Simulation summary

When CePdGa6 in P4/mmm is calculated with optB88-vdW (remark: doubtful: the average over energy may be far from the value at the Fermi level itself, and can even change the other way), the DOS within ~0.2 eV of EF is 0.996 states/eV per atom.
We ran PBEsol on CoAg2NiAl4 in I4mm and found that its mass density is 6.717 g/cm³, its average nearest-neighbor distance ⟨dNN⟩ is 2.561 angstrom, its lattice parameter a is 4.206 angstrom, its lattice parameter c is 12.33 angstrom and its Ag-site bond length averaged over the 12 nearest neighbours is 2.732 angstrom.